Computed values

compound & space group & case & theory & remark & highest zone-center phonon frequency [cm-1] \\
\hline
HfScInAl intermetallic & I4/mmm & - & PET-OMat-S (machine-learned potential) & without LO-TO splitting & 289 \\
VMnAl2 & F-43m & -3% uniaxial strain along [110] & PET-OMat-S (machine-learned potential) & without LO-TO splitting & 407 \\
Nb2WSi6 & C222 & on the lattice of V2WSi6 & PET-MAD-S 1.6 (machine-learned potential) & without LO-TO splitting & 483 \\
TaIrRhZn intermetallic & I-4m2 & uniaxial strain ∥ [001]: +1.5%, transverse dimensions constant & hybrid DFT (HSE06) & without LO-TO splitting & 203 \\